First-principles data

Formula; Space group; Theory; Result
La2ScAu4Al3; No. 115; DFT-r2SCAN; "bare intraband plasma frequency ħω_p 3.29 eV; minimum Drude plasma frequency over polarization directions 2.21 eV; lowest plasmon frequency 11.91 eV; plasmonic FOM (−Re ε/Im ε) at 633 nm 0.28; total solar absorptance of an opaque surface 41 %; T_vis of a 10 nm film 29 %"
Mn3(AsO4)2; No. 14; r²SCAN+U; magnetization 0.34 T
PrPdIn2; No. 107; DFT-r2SCAN; "average Bader volume of Pr 21.6 Å^3; average Bader volume of Pd 23.1 Å^3; average Bader volume of In 24.1 Å^3"
ScGaO3; C2/c; DFT-r2SCAN; elastic modulus c46 12.3 GPa